DFT results

transition state in the aqueous cleavage of the Sn-O bond of Sn(OH)3-OSn(OH)3 (a cluster model of SnO2) by OH⁻, 1 further explicit water, etchant at 1 mol/L, hydrolysis; at this point: Sn-O breaks by ωB97M-V/SMD//B3LYP-D4 -> WBI of the Sn–O bond to the leaving group 0.04, net atomic charge of the tin centre from intrinsic atomic orbitals 1.99 e, IAO partial charge of the leaving oxygen atom -0.92 e
first transition state in the aqueous cleavage of the Sn-O bond of Sn(OH)3-OSn(OH)2CH3 (a cluster model of a tin-oxo resist) by F⁻, 3 further explicit waters, etchant at 1 mol/L, a path on which the metal first binds the new group; at this point: Sn-F forms and H transfer by ωB97M-V/SMD//B3LYP-D4 -> WBI of the Sn–O bond to the leaving group 0.43, net atomic charge of the tin centre from intrinsic atomic orbitals 1.96 e, IAO partial charge of the leaving oxygen atom -0.87 e, Wiberg bond index of the forming Sn–F bond 0.04
second intermediate in the aqueous cleavage of the Sn-O bond of Sn(CH3)(OH)2-OSn(OH)2CH3 (a cluster model of a tin-oxo resist) by H2O2 (keeping its O-O bond), 3 further explicit waters, etchant at 1 mol/L, a path on which the metal first binds the new group; at this point: with the bond whole and a new group other than water on the metal by ωB97M-V/SMD//B3LYP-D4 -> WBI of the Sn–O bond to the leaving group 0.44, net atomic charge of the tin centre from intrinsic atomic orbitals 1.84 e, IAO partial charge of the leaving oxygen atom -0.85 e
third transition state in the aqueous cleavage of the Sn-O bond of Sn(CH3)(OH)2-OSn(OH)2CH3 (a cluster model of a tin-oxo resist) by H2O2 (keeping its O-O bond), 3 further explicit waters, etchant at 1 mol/L, a path on which the metal first binds the new group; at this point: Sn-O breaks by ωB97M-V/SMD//B3LYP-D4 -> WBI of the Sn–O bond to the leaving group 0.04, net atomic charge of the tin centre from intrinsic atomic orbitals 1.87 e, IAO partial charge of the leaving oxygen atom -0.93 e
intermediate that forms as HCl cleaves the Sn–O bond of an aqueous Sn(OH)3-OSn(OH)3 cluster representing SnO2, 3 further explicit waters, etchant at 1 mol/L, its parts already together, a path on which the metal first binds the new group; at this point: with the bond whole and a new group other than water on the metal by ωB97M-V/SMD//B3LYP-D4 -> WBI of the Sn–O bond to the leaving group 0.42, net atomic charge of the tin centre from intrinsic atomic orbitals 1.85 e, IAO partial charge of the leaving oxygen atom -0.85 e, WBI of the newly formed Sn–Cl bond 0.65
intermediate in the aqueous cleavage of the Sn-O bond of Sn(CH3)(OH)2-OSn(OH)2CH3 (a cluster model of a tin-oxo resist) by H2SO4, 3 further explicit waters, etchant at 1 mol/L, its parts already together, a path on which the metal first binds the new group; at this point: with the bond whole and a new group other than water on the metal by ωB97M-V/SMD//B3LYP-D4 -> WBI of the Sn–O bond to the leaving group 0.40, net atomic charge of the tin centre from intrinsic atomic orbitals 1.83 e, IAO partial charge of the leaving oxygen atom -0.84 e
the first intermediate in the aqueous cleavage of the Sn-O bond of Sn(OH)3-OZn(OH)(H2O)2 (a cluster model of an oxide of In, Ga, Zn or Sn, such as IGZO or ITO) by H3PO4, 3 further explicit waters, etchant at 1 mol/L, a path on which the metal first binds the new group; at this point: with the bond whole and a new group other than water on the metal by ωB97M-V/SMD//B3LYP-D4 -> WBI of the Sn–O bond to the leaving group 0.45, net atomic charge of the tin centre from intrinsic atomic orbitals 1.94 e, IAO partial charge of the leaving oxygen atom -0.99 e
first intermediate in the aqueous cleavage of the Sn-O bond of Sn(OH)3-OIn(OH)2(H2O) (a cluster model of an oxide of In, Ga, Zn or Sn, such as IGZO or ITO) by H3PO4, 3 further explicit waters, etchant at 1 mol/L, a path on which the metal first binds the new group; at this point: with the bond whole and a new group other than water on the metal by ωB97M-V/SMD//B3LYP-D4 -> WBI of the Sn–O bond to the leaving group 0.43, net atomic charge of the tin centre from intrinsic atomic orbitals 1.96 e, IAO partial charge of the leaving oxygen atom -0.88 e
the first intermediate in the aqueous cleavage of the Sn-O bond of Sn(OH)3-OSi(OH)3 (a cluster model of a silicate of Sn) by HF with H3O⁺, 3 further explicit waters, etchant at 1 mol/L, its parts already together, a path on which the metal first binds the new group; at this point: with the bond whole and a new group other than water on the metal by ωB97M-V/SMD//B3LYP-D4 -> WBI of the Sn–O bond to the leaving group 0.57, net atomic charge of the tin centre from intrinsic atomic orbitals 2.04 e, IAO partial charge of the leaving oxygen atom -1.04 e, WBI of the newly formed Sn–F bond 0.45
intermediate in the aqueous cleavage of the Sn-O bond of Sn(OH)3-OIn(OH)2(H2O) (a cluster model of an oxide of In, Ga, Zn or Sn, such as IGZO or ITO) by HF, 3 further explicit waters, etchant at 1 mol/L, a path on which the metal first binds the new group; at this point: with the bond whole and a new group other than water on the metal by ωB97M-V/SMD//B3LYP-D4 -> WBI of the Sn–O bond to the leaving group 0.42, net atomic charge of the tin centre from intrinsic atomic orbitals 1.99 e, IAO partial charge of the leaving oxygen atom -0.88 e, WBI of the newly formed Sn–F bond 0.45
first intermediate in the aqueous cleavage of the Sn-O bond of Sn(OH)3-OSn(OH)3 (a cluster model of SnO2) by HF2⁻ with NH4⁺, 3 further explicit waters, etchant at 1 mol/L, its parts already together, a path on which the metal first binds the new group; at this point: with the bond whole and a new group other than water on the metal by ωB97M-V/SMD//B3LYP-D4 -> WBI of the Sn–O bond to the leaving group 0.44, net atomic charge of the tin centre from intrinsic atomic orbitals 2.00 e, IAO partial charge of the leaving oxygen atom -0.86 e, WBI of the newly formed Sn–F bond 0.47
first transition state in the aqueous cleavage of the Sn-O bond of Sn(OH)3-OSn(OH)3 (a cluster model of SnO2) by acetic acid, 3 further explicit waters, etchant at 1 mol/L, a path on which the metal first binds the new group; at this point: Sn-O forms by ωB97M-V/SMD//B3LYP-D4 -> WBI of the Sn–O bond to the leaving group 0.42, net atomic charge of the tin centre from intrinsic atomic orbitals 1.98 e, IAO partial charge of the leaving oxygen atom -0.85 e, Wiberg bond index of the forming Sn–O bond 0.08
second transition state in the aqueous cleavage of the Sn-O bond of Sn(OH)3-OSi(OH)3 (a cluster model of a silicate of Sn) by H3PO4, 3 further explicit waters, etchant at 1 mol/L, a path on which the metal first binds the new group; at this point: 2 H transfers by ωB97M-V/SMD//B3LYP-D4 -> WBI of the Sn–O bond to the leaving group 0.37, net atomic charge of the tin centre from intrinsic atomic orbitals 1.97 e, IAO partial charge of the leaving oxygen atom -0.94 e
Sn-O scission intermediate (SnO2 model cluster: Sn(OH)3-OSn(OH)3, etchant: F⁻, solvent: water), 2 further explicit waters, etchant at 1 mol/L, a path on which the metal first binds the new group; at this point: with the bond whole and a new group other than water on the metal by ωB97M-V/SMD//B3LYP-D4 -> WBI of the Sn–O bond to the leaving group 0.39, net atomic charge of the tin centre from intrinsic atomic orbitals 1.98 e, IAO partial charge of the leaving oxygen atom -0.87 e, WBI of the newly formed Sn–F bond 0.44
first transition state (TS1) in the aqueous reaction of F⁻ with Sn(OH)3-OSn(OH)3 (SnO2 model cluster, Sn-O scission), 6 further explicit waters, etchant at 1 mol/L, a path on which the metal first binds the new group; at this point: Sn-F forms and H transfer by ωB97M-V/SMD//B3LYP-D4 -> WBI of the Sn–O bond to the leaving group 0.45, net atomic charge of the tin centre from intrinsic atomic orbitals 1.97 e, IAO partial charge of the leaving oxygen atom -0.86 e, Wiberg bond index of the forming Sn–F bond 0.07
the second transition state in the aqueous cleavage of the Sn-O bond of Sn(OH)3-OGa(OH)2(H2O) (a cluster model of an oxide of In, Ga, Zn or Sn, such as IGZO or ITO) by HF, 3 further explicit waters, etchant at 1 mol/L, a path on which the metal first binds the new group; at this point: Sn-O breaks by ωB97M-V/SMD//B3LYP-D4 -> WBI of the Sn–O bond to the leaving group 0.06, net atomic charge of the tin centre from intrinsic atomic orbitals 2.01 e, IAO partial charge of the leaving oxygen atom -0.89 e
intermediate in the aqueous cleavage of the Sn-O bond of Sn(OH)3-OIn(OH)2(H2O) (a cluster model of an oxide of In, Ga, Zn or Sn, such as IGZO or ITO) by oxalic acid, 3 further explicit waters, etchant at 1 mol/L, a path on which the metal first binds the new group; at this point: with the bond whole and a new group other than water on the metal by ωB97M-V/SMD//B3LYP-D4 -> WBI of the Sn–O bond to the leaving group 0.41, net atomic charge of the tin centre from intrinsic atomic orbitals 1.95 e, IAO partial charge of the leaving oxygen atom -0.88 e
the second transition state in the aqueous cleavage of the Sn-O bond of Sn(OH)3-OSn(OH)3 (a cluster model of SnO2) by F⁻, 6 further explicit waters, etchant at 1 mol/L, a path on which the metal first binds the new group; at this point: H transfer by ωB97M-V/SMD//B3LYP-D4 -> WBI of the Sn–O bond to the leaving group 0.28, net atomic charge of the tin centre from intrinsic atomic orbitals 1.96 e, IAO partial charge of the leaving oxygen atom -0.76 e
first intermediate in the aqueous cleavage of the Sn-O bond of Sn(OH)3-OZn(OH)(H2O)2 (a cluster model of an oxide of In, Ga, Zn or Sn, such as IGZO or ITO) by H2O2 (keeping its O-O bond), 3 further explicit waters, etchant at 1 mol/L, a path on which the metal first binds the new group; at this point: with the bond whole and a new group other than water on the metal by ωB97M-V/SMD//B3LYP-D4 -> WBI of the Sn–O bond to the leaving group 0.42, net atomic charge of the tin centre from intrinsic atomic orbitals 1.91 e, IAO partial charge of the leaving oxygen atom -0.99 e
second transition state for cleavage of the Sn–O bond in the SnO2 cluster model Sn(OH)3-OSn(OH)3 by HF2⁻ in water, 3 further explicit waters, etchant at 1 mol/L, a path on which the metal first binds the new group; at this point: Sn-F forms and H transfer by ωB97M-V/SMD//B3LYP-D4 -> WBI of the Sn–O bond to the leaving group 0.40, net atomic charge of the tin centre from intrinsic atomic orbitals 2.00 e, IAO partial charge of the leaving oxygen atom -0.84 e, Wiberg bond index of the forming Sn–F bond 0.08
first intermediate in the aqueous cleavage of the Sn-O bond of Sn(OH)3-OSn(OH)3 (a cluster model of SnO2) by two HF, 3 further explicit waters, etchant at 1 mol/L, its parts already together, a path on which the metal first binds the new group; at this point: with the bond whole and a new group other than water on the metal by ωB97M-V/SMD//B3LYP-D4 -> WBI of the Sn–O bond to the leaving group 0.42, net atomic charge of the tin centre from intrinsic atomic orbitals 2.02 e, IAO partial charge of the leaving oxygen atom -0.85 e, WBI of the newly formed Sn–F bond 0.48
second transition state in the aqueous cleavage of the Sn-O bond of Sn(CH3)(OH)2-OSn(OH)2CH3 (a cluster model of a tin-oxo resist) by HF with H3O⁺, 3 further explicit waters, etchant at 1 mol/L, its parts already together, a path on which the metal first binds the new group; at this point: Sn-O breaks by ωB97M-V/SMD//B3LYP-D4 -> WBI of the Sn–O bond to the leaving group 0.08, net atomic charge of the tin centre from intrinsic atomic orbitals 1.90 e, IAO partial charge of the leaving oxygen atom -0.88 e
first transition state (TS1) in the aqueous reaction of Cl⁻ with Sn(OH)3-OSn(OH)3 (SnO2 model cluster, Sn-O scission), 3 further explicit waters, etchant at 1 mol/L, a path on which the metal first binds the new group; at this point: Sn-Cl forms by ωB97M-V/SMD//B3LYP-D4 -> WBI of the Sn–O bond to the leaving group 0.40, net atomic charge of the tin centre from intrinsic atomic orbitals 1.94 e, IAO partial charge of the leaving oxygen atom -0.86 e, Wiberg bond index of the forming Sn–Cl bond 0.11
the second intermediate in the aqueous cleavage of the Sn-O bond of Sn(OH)3-OSn(OH)2CH3 (a cluster model of a tin-oxo resist) by HF with H3O⁺, 3 further explicit waters, etchant at 1 mol/L, its parts already together, a path on which the metal first binds the new group; at this point: with the bond whole and a new group other than water on the metal by ωB97M-V/SMD//B3LYP-D4 -> WBI of the Sn–O bond to the leaving group 0.33, net atomic charge of the tin centre from intrinsic atomic orbitals 2.00 e, IAO partial charge of the leaving oxygen atom -0.84 e, WBI of the newly formed Sn–F bond 0.47
the second transition state in the aqueous cleavage of the Sn-O bond of Sn(OH)3-OSn(OH)2CH3 (a cluster model of a tin-oxo resist) by H2O2 (keeping its O-O bond), 3 further explicit waters, etchant at 1 mol/L, a path on which the metal first binds the new group; at this point: 2 H transfers by ωB97M-V/SMD//B3LYP-D4 -> WBI of the Sn–O bond to the leaving group 0.32, net atomic charge of the tin centre from intrinsic atomic orbitals 1.92 e, IAO partial charge of the leaving oxygen atom -0.84 e
second transition state for cleavage of the Sn–O bond in the SnO2 cluster model Sn(OH)3-OSn(OH)3 by H2PO4⁻ in water, 3 further explicit waters, etchant at 1 mol/L, a path on which the metal first binds the new group; at this point: Sn-O breaks by ωB97M-V/SMD//B3LYP-D4 -> WBI of the Sn–O bond to the leaving group 0.05, net atomic charge of the tin centre from intrinsic atomic orbitals 1.95 e, IAO partial charge of the leaving oxygen atom -0.89 e
Sn-O scission intermediate (SnO2 model cluster: Sn(OH)3-OSn(OH)3, etching species: HF2⁻, solvent: water), no further explicit waters, etchant at 1 mol/L, a path on which the metal first binds the new group; at this point: with the bond whole and a new group other than water on the metal by ωB97M-V/SMD//B3LYP-D4 -> WBI of the Sn–O bond to the leaving group 0.63, net atomic charge of the tin centre from intrinsic atomic orbitals 2.02 e, IAO partial charge of the leaving oxygen atom -1.04 e, WBI of the newly formed Sn–F bond 0.45
first intermediate in the aqueous cleavage of the Sn-O bond of Sn(OH)3-OSn(OH)3 (a cluster model of SnO2) by H2O2 (keeping its O-O bond), 3 further explicit waters, etchant at 1 mol/L, a path on which the metal first binds the new group; at this point: with the bond whole and a new group other than water on the metal by ωB97M-V/SMD//B3LYP-D4 -> WBI of the Sn–O bond to the leaving group 0.42, net atomic charge of the tin centre from intrinsic atomic orbitals 1.96 e, IAO partial charge of the leaving oxygen atom -0.85 e
transition state in the aqueous cleavage of the Sn-O bond of Sn(OH)3-OIn(OH)2(H2O) (a cluster model of an oxide of In, Ga, Zn or Sn, such as IGZO or ITO) by water, 3 further explicit waters, in pure water, hydrolysis; at this point: Sn-O breaks by ωB97M-V/SMD//B3LYP-D4 -> WBI of the Sn–O bond to the leaving group 0.04, net atomic charge of the tin centre from intrinsic atomic orbitals 1.95 e, IAO partial charge of the leaving oxygen atom -0.93 e
the third transition state in the aqueous cleavage of the Sn-O bond of Sn(OH)3-OSn(OH)3 (a cluster model of SnO2) by HF, no further explicit waters, etchant at 1 mol/L, a path on which the metal first binds the new group; at this point: Sn-O breaks by ωB97M-V/SMD//B3LYP-D4 -> WBI of the Sn–O bond to the leaving group 0.04, net atomic charge of the tin centre from intrinsic atomic orbitals 2.07 e, IAO partial charge of the leaving oxygen atom -0.90 e
transition state in the aqueous cleavage of the Sn-O bond of Sn(OH)3-OZn(OH)(H2O)2 (a cluster model of an oxide of In, Ga, Zn or Sn, such as IGZO or ITO) by water, 3 further explicit waters, in pure water, hydrolysis; at this point: Sn-O breaks by ωB97M-V/SMD//B3LYP-D4 -> WBI of the Sn–O bond to the leaving group 0.04, net atomic charge of the tin centre from intrinsic atomic orbitals 1.96 e, IAO partial charge of the leaving oxygen atom -0.85 e
second transition state in the aqueous cleavage of the Sn-O bond of Sn(OH)3-OZn(OH)(H2O)2 (a cluster model of an oxide of In, Ga, Zn or Sn, such as IGZO or ITO) by HF, 3 further explicit waters, etchant at 1 mol/L, a path on which the metal first binds the new group; at this point: 2 H transfers by ωB97M-V/SMD//B3LYP-D4 -> WBI of the Sn–O bond to the leaving group 0.27, net atomic charge of the tin centre from intrinsic atomic orbitals 1.97 e, IAO partial charge of the leaving oxygen atom -0.85 e